tetragonal Ba₂PdAu₃Ga₄ (space group P-4m2) was studied in r2SCAN meta-GGA, where its B_0 equals 69 GPa. Within PET-OMat-S (machine-learned potential), tetragonal ScPt₂Ni (space group I4/mmm) is found to have a B_0 of 171 GPa. MoCr4Mg (space group F-43m) was studied in PET-OMat-S (machine-learned potential), where its B_0 equals 188 GPa. Within PET-MAD-S 1.6 (machine-learned potential), orthorhombic TiNbRh₆Pb₄ (space group Cmmm) (remark: doubtful: it relaxed to a cell whose proportions differ from the given one's by over 8%) is found to have a B_0 of 126 GPa. Ta3Ir4Al (space group P4/mmm) was studied in MACE-MPA-0 (machine-learned potential), where its B_0 equals 280 GPa. Within GGA-PBEsol, trigonal RbNaRhF₆ (space group P312) is found to have a B_0 of 22 GPa. tetragonal V₃HfCN₃ (space group P4/mmm) was studied in PET-OMat-S (machine-learned potential), where its B_0 equals 251 GPa. orthorhombic MgSc₃N (space group Cmmm) was studied in MACE-MPA-0 (machine-learned potential), where its B_0 equals 81 GPa.